{"compound": "Zr5Pb3As", "space_group": "P63/mcm", "system": "neutral Pb vacancy, 36-atom cell, from the pure elements", "method": "HSE06", "remark": "doubtful: it includes the strain energy of another functional's geometry", "E_form [eV]": 3.70}
{"compound": "wurtzite cadmium selenide", "system": "niobium replacing cadmium, 12.5% Nb-doped", "method": "r2SCAN", "unit-cell parameter a [angstrom]": 4.367, "cell parameter along the c axis [angstrom]": 7.046, "average of the 4 shortest interatomic distances from the doping site [angstrom]": 2.582, "ΔV_atom/V_atom [%]": 0.528}
{"compound": "V4C2PS", "space_group": "P-6m2", "method": "PET-OMAD-S (machine-learned potential)", "C44 [GPa]": 176.9, "polycrystalline Poisson's ratio ν (Hill average)": 0.232, "isotropic aggregate VP [km s⁻¹]": 8.441, "S-wave velocity of the polycrystalline material [km s⁻¹]": 4.989, "θD from elastic constants [K]": 744.0}
{"compound": "Si4CSn3", "space_group": "Cm", "method": "r2SCAN", "theoretical band gap [eV]": 0.00}
{"compound": "ordered HgSe0.125Te0.875", "space_group": "P-42m", "system": "antimony replacing tellurium (site 2 of 4), 1 out of 14", "method": "LDA", "theoretical HOMO-LUMO gap [eV]": 0.000}
{"compound": "CrWB(1 0 0) surface", "space_group": "Immm", "system": "film 4.6 angstroms in thickness", "method": "HSE06", "theoretical band gap [eV]": 0.00}
{"compound": "Au6CaSi2", "space_group": "P4/mmm", "method": "HSE06", "density of states within about 0.4 eV of the Fermi energy [states/eV per atom]": 0.252}
{"compound": "Ga2Ru4Sc3Hf3", "space_group": "I4/mmm", "method": "rev-vdW-DF2", "density of states within about 0.4 eV of the Fermi energy [states/eV per atom]": 0.345}
{"compound": "Ga2Ag3Au8(1 1 0) surface", "space_group": "Cmmm", "system": "film 13.9 angstroms in thickness", "method": "PBEsol", "E_surf [J m-2]": 0.87}
{"compound": "TiNi2Cu", "space_group": "Pmmn", "system": "(001) surface, 4.4 Å film", "method": "HSE06", "workfunction [eV]": 4.19}
{"compound": "B2NP(11-20) surface", "space_group": "R3m", "system": "film 4.4 angstroms in thickness", "method": "PBEsol", "E_surf [J m-2]": 1.14}
{"compound": "FeCrLa2B8", "space_group": "Amm2", "method": "PET-OMat-S (machine-learned potential)", "bulk modulus K [GPa]": 176}
{"compound": "tantalum ditelluride", "space_group": "P-6m2", "system": "2D slab, thickness 1 layer", "method": "LDA", "energy of cleavage [J m-2]": 0.48}
{"compound": "Zr4GeC2As", "space_group": "P-6m2", "system": "(11-20) surface, 8.4 Å film", "method": "PET-OMat-S (machine-learned potential)", "E_surf [J m-2]": 1.79}
{"compound": "Ru3TaB", "space_group": "Pm-3m", "method": "HSE06", "density of states within about 0.4 eV of the Fermi energy [states/eV per atom]": 0.203}
{"compound": "Cr6MgP4", "space_group": "P-6m2", "system": "neutral magnesium on the chromium site (11-fold site), calculated in a cell of 33 atoms", "method": "PBEsol", "density of states within about 0.4 eV of the Fermi energy [states/eV per atom]": 0.931, "spin polarization around the Fermi energy [%]": -7.76, "net spin magnetization integrated over the cell [μ_B]": 4.079, "maximum site-projected spin moment [μ_B]": 0.681}
{"compound": "Fe3As(0001) surface", "space_group": "P63/mmc", "system": "film 6.3 angstroms in thickness", "method": "LDA+SOC", "workfunction [eV]": 4.81}
{"compound": "SnCdSe2", "space_group": "P4/mmm", "system": "(110) surface, 11.6 Å film", "method": "PBEsol", "workfunction [eV]": 4.29}
{"compound": "BiAu4Pd4", "system": "thin (100)-oriented layer, ca. 9 Å thick, in the ordered crystal's own setting, outermost Au sites occupied by Cd", "method": "HSE06", "workfunction [eV]": 4.35}
{"compound": "cubic potassium copper trifluoride", "system": "chlorine replacing fluorine, 16.7% Cl-doped", "method": "r2SCAN", "density of states within about 0.4 eV of the Fermi energy [states/eV per atom]": 0.323}
{"compound": "ordered Hf0.25Zr0.25Ti0.5PdCuAl", "space_group": "I-42m", "method": "PBEsol", "spectral reflectance at 589 nm [%]": 49.65, "index of refraction at 589 nm": 2.799, "extinction coefficient k at 589 nm": 2.794, "index of refraction at 193 nm": 1.189, "extinction coefficient k at 193 nm": 2.276}
{"compound": "La6AlBi", "space_group": "P4/mmm", "system": "neutral Bi vacancy, 32-atom cell, from the pure elements", "method": "MS-B86bl", "remark": "doubtful: it includes the strain energy of another functional's geometry", "E_form [eV]": 3.72}
{"compound": "potassium difluoroiodate(1 0 0) surface", "space_group": "Pca21", "system": "film 8.3 angstroms in thickness", "method": "mBEEF", "ionization potential (IP) [eV]": 6.92}
{"compound": "NbTi2HfN4", "space_group": "P4mm", "system": "neutral titanium on the niobium site, calculated in a cell of 32 atoms", "method": "r2SCAN+SOC", "density of states within about 0.4 eV of the Fermi energy [states/eV per atom]": 0.411}
{"compound": "W2RuCuAl4", "space_group": "Pmm2", "system": "neutral Al vacancy (next to 6 Al, 2 Ru and 4 W), 32-atom cell, from the pure elements", "method": "r2SCAN+SOC", "E_form [eV]": 2.56}
{"compound": "SnPd8Pt2(0 0 1) surface", "space_group": "C2/m", "system": "film 17.8 angstroms in thickness", "method": "r2SCAN", "density of states within about 0.2 eV of the Fermi energy [states/eV per atom]": 1.264}
{"compound": "Al5Co6Nb(0 1 0) surface", "space_group": "Cmmm", "system": "film 12.2 angstroms in thickness", "method": "HSE06", "magnetic moment [μB per atom]": 0.40}
{"compound": "TiTaO4", "space_group": "P21/c", "method": "HSE06", "remark": "doubtful: it includes the strain energy of another functional's geometry", "formation energy from the elements [eV atom⁻¹]": -3.05}
{"compound": "SnZnGeO5", "space_group": "C2/c", "method": "LDA", "remark": "doubtful", "hole conductivity effective mass (directional harmonic mean) [m₀]": 2.277}
{"compound": "ordered GaTe0.5Se0.25S0.25", "system": "neutral gallium vacancy (site 6 of 8) in a sheet, 32-atom cell, μi = μi(pure element)", "method": "PBEsol", "E_form [eV]": 1.92}
{"compound": "HfTiN", "space_group": "P3m1", "system": "neutral Hf vacancy, 27-atom cell", "method": "r2SCAN+SOC", "density of states within about 0.4 eV of the Fermi energy [states/eV per atom]": 0.702}
{"compound": "Sc3Li5", "space_group": "Cmmm", "method": "PET-OMAD-S (machine-learned potential)", "shear modulus (VRH average) [GPa]": 12.19, "Young's modulus E in the Hill approximation [GPa]": 31.91, "polycrystalline Poisson's ratio ν (Hill average)": 0.309, "isotropic aggregate VP [km s⁻¹]": 5.071, "S-wave velocity of the polycrystalline material [km s⁻¹]": 2.666, "θD from elastic constants [K]": 324.2}